DFT results

Crystal & Case & Functional & Remark & Result \\
\hline
adsorbate-free TiN(100) & ordered monolayer of the thiol C2H6S (R-SH → RS* + ½ H2, R = ethyl), Γ = 3.2 molecules nm⁻², 2/cell & rev-vdW-DF2 & - & mean number of bonds to the surface 2 per molecule; mean bond length from the molecule's S to the surface's Ti 2.64 Å \\
clean Au(111) & ordered monolayer of the thiol C2H6S (R-SH → RS* + ½ H2, R = ethyl), Γ = 3.92 molecules nm⁻², 2/cell & rev-vdW-DF2 & without the metal adatoms that real thiolates bind; without the herringbone reconstruction & mean number of bonds to the surface 2 per molecule; mean bond length from the molecule's S to the surface's Au 2.48 Å \\
clean Cu(111) & ordered monolayer of the phosphonic acid C6H7O3P (R-PO(OH)2 → RPO3H* + ½ H2, R = phenyl), Γ = 3.64 molecules nm⁻², 1/cell & rev-vdW-DF2 & - & mean number of bonds to the surface 3 per molecule; mean bond length from the molecule's O to the surface's Cu 2.15 Å \\
bare Mo(110) & ordered monolayer of the phosphonic acid C12H11O3P (R-PO(OH)2 → RPO3H* + ½ H2, R = biphenyl-4-yl), 4.09 molecules per nm², 2 per cell & rev-vdW-DF2 & - & mean number of bonds to the surface 3 per molecule; mean bond length from the molecule's O to the surface's Mo 2.28 Å \\
bare monoclinic HfO2(001) & ordered monolayer of the phosphonic acid C12H11O3P (R-PO(OH)2 → RPO3H* + H*, R = biphenyl-4-yl, H* on a surface anion), 3.79 molecules per nm², 2 per cell & rev-vdW-DF2 & includes a rearrangement of the surface & mean number of bonds to the surface 3 per molecule; mean bond length from the molecule's O to the surface's Hf 2.29 Å \\
α-Al$_{2}$O$_{3}$ (surface orientation (0001), no adsorbates) & ordered monolayer of the thiol C6H6S (R-SH → RS* + H*, R = phenyl, H* on a surface anion), Γ = 3.41 molecules nm⁻², 2/cell & rev-vdW-DF2 & - & mean number of bonds to the surface 1.5 per molecule; mean bond length from the molecule's S to the surface's Al 2.25 Å; bond length from the molecule's C to the surface's Al 2.28 Å \\
clean Ru(0001) & ordered monolayer of the thiol C12H10S (R-SH → RS* + ½ H2, R = biphenyl-4-yl), Γ = 4.54 molecules nm⁻², 2/cell & rev-vdW-DF2 & - & mean number of bonds to the surface 3 per molecule; mean bond length from the molecule's S to the surface's Ru 2.32 Å \\
adsorbate-free Cu$_{2}$O(111) & ordered monolayer of the thiol C6HF5S (R-SH → RS* + H*, R = pentafluorophenyl, H* on a surface anion), Γ = 2.15 molecules nm⁻², 2/cell & rev-vdW-DF2 & a non-stoichiometric surface may be more stable; includes a rearrangement of the surface & mean number of bonds to the surface 2.5 per molecule; mean bond length from the molecule's S to the surface's Cu 2.39 Å \\